Computed values

Calculations on HfZrNi2Au2Al2 (space group P3m1) (3 + 3 superlattice) with PBEsol yield a heat of formation of -0.6 eV/atom.
Calculations on L10 VPt with TM yield a heat of formation of -0.6 eV/atom.
Calculations on Sr2Ca4SeTe5 (space group C2/m, monoclinic) with HSE06 yield a mean atomic volume of 33 Å³/atom.
With LDA, we obtain for CsErS2 (space group R-3m, rhombohedral) a calculated bandgap energy of 0.0 eV.
With rMS-RPBEl, we obtain for ZrTiGe (space group P4/nmm, tetragonal) (remark: doubtful: it includes the strain energy of another functional's geometry) a heat of formation of -0.8 eV/atom.
Calculations on AlGa (space group Amm2, orthorhombic) (superlattice, 1/1 stacking) with SOGGA yield a mean density of states in a window of roughly ±0.4 eV centred on EF of 0.390 states/eV per atom.
Calculations on NbRuO4 (space group Cmmm) (1 + 1 superlattice) with PBEsol yield a heat of formation of -1.9 eV/atom.
With MACE-MPA-0 (machine-learned potential), we obtain for LaFePdSb2 (space group P4/nmm, tetragonal) a mean atomic volume of 22 Å³/atom.